BeN2H6Cl2 (P21/c, #14) by r²SCAN → r2SCAN gap without the coupling 6.06 eV